First-principles data

compound, space group, case, functional, remark, result
gaseous AsCl2(OtBu), -, name: (tert-butoxy)dichloroarsine, B2GP-PLYP-D3(BJ)//ωB97X-D3(BJ), not checked against measurements; the ion is at best metastable, adiabatic ionization energy 9.47 eV
N in place of one Rh atom 2.2 Å below the Rh(111) surface, -, N relaxes off the site, r²SCAN+rVV10 on rescaled rev-vdW-DF2 geometries, the same calculation in rev-vdW-DF2 missed its lab check on pure metals; the slab may have a lower magnetic state, "substitution energy (N taken from gaseous NH3 minus 3/2 H2, Rh returned to solid Rh) 3.09 eV; segregation energy (from the like site 4.3 Å deep, negative if this site is favored) -0.81 eV"
oxygen vacancy in amorphous Ga–Zn–O (Ga:Zn = 1:5), -, "N = 150 atoms, sample 1", DD-PBE0, a learned potential made the glass; not checked against measurements; corrected for the glass's own relaxation, "transition level below conduction band (+2/0, between each charge's most stable site) 0.38 eV"
CH₃NH* dissociation into CH₃* and NH* on W(110), -, -, optB88-vdW//rev-vdW-DF2, the same calculation in rev-vdW-DF2 missed its lab check, activation barrier from the adsorbed reactant 1.31 eV
gaseous 2-dimethylaminoethanol (Hdmae), -, "N atom (bonded to 3 C), in the isolated-molecule limit", r²SCAN on r²SCAN+rVV10 geometries, -, "Bader charge of N (ground state) -1.14 e; Bader charge of N (with the core hole, counting its charge) -1.14 e"
amorphous Si₃N₄ with 4.3×10¹⁴ cm⁻² NH₂ and 4.3×10¹⁴ cm⁻² NH, -, "reaction [C5H7O2]* + Hf(OtBu)4 → OtBu* + [C5H7O2]Hf(OtBu)3 (Hf(OtBu)4 = tetrakis(tert-butoxo)hafnium) at a full inhibitor layer of acetylacetone (enol) (bound by Hacac + NH2* → C5H7O2* + NH3; 3.4 per nm²), less one molecule per cell,, surface cell area 1.16 nm², p = 10 Pa", transition-state theory on optB88-vdW//r²SCAN+rVV10, "not checked against measurements; crowded by its periodic images; from a constrained structure, not a true saddle; its edge-sharing tetrahedra may be unusually reactive; one patch of a glass that a learned potential made; the slab has a lower form; with estimated vibrations", log10 of the rate constant of the reaction from the adsorbed state in s⁻¹ (250 °C) -33.5
N on O's site in amorphous InGaZnO4 (cooled at 3 K/ps), -, mean over sites, HSE06 (relaxed in HSE06), "a learned potential made the glass; not checked against measurements, and a related check on crystals missed", "reaction energy of filling the O vacancy (negative if favourable) (from ½N2, charge 0 when empty and -1 when filled, Fermi level at the conduction band minimum) 0.07 eV; reaction energy of filling the O vacancy (negative if favourable) (from ½N2, charge +2 when empty and -1 when filled, Fermi level at the conduction band minimum) -0.29 eV"
the gas-phase dissociative ionization e⁻ + SO2 → SO + O⁺ + 2 e⁻, -, -, ωB97M-V//ωB97X-D3(BJ), not checked against measurements, thermochemical threshold energy at 0 K 19.31 eV
Zr₃Si, "P4₂/n, #86", -, rev-vdW-DF2, not checked against measurements, harmonic free energy of formation at 200 °C -0.560 eV/atom; harmonic free energy of formation at 300 °C -0.558 eV/atom; harmonic free energy of formation at 400 °C -0.556 eV/atom
α-AlF3, R-3c, Ce on Al's site, HSE06, this charge state isn't settled, "distance from the Ce atom to its nearest neighbour, F (charge +1) 2.11 Å; displacement of the Ce atom from the lattice site (charge +1) 0.00 Å; distance from the Ce atom to its nearest neighbour, F (charge 0) 2.20 Å; displacement of the Ce atom from the lattice site (charge 0) 0.00 Å"
GaN, -, "nearest-neighbor P_N–P_N pair, ground-state configuration in each charge state", DD-r²SCAN, not checked against measurements, "lowest principal value of the elastic dipole (positive if it expands the crystal) (charge +2, Fermi level at the valence band top) 18.3 eV; middle principal value of the elastic dipole (positive if it expands the crystal) (charge +2, Fermi level at the valence band top) 41.0 eV; highest principal value of the elastic dipole (positive if it expands the crystal) (charge +2, Fermi level at the valence band top) 44.9 eV"
β-Ga₂O₃ (space group C2/m) doped with 3.2×10²¹ cm⁻³ Sn (8.33% substitution on the Ga sublattice), -, "ordered neutral dopants, site CN = 6 (O neighbors), undoped-host lattice (r2SCAN), site sym. m, w/o SOC", TASK on r²SCAN geometries, the same calculation in HSE06 missed its lab check, optical effective mass along a (undoped host with as many electrons in rigid bands) 0.648 m_e; optical effective mass along b (undoped host with as many electrons in rigid bands) 0.576 m_e; optical effective mass normal to a and b (undoped host with as many electrons in rigid bands) 0.571 m_e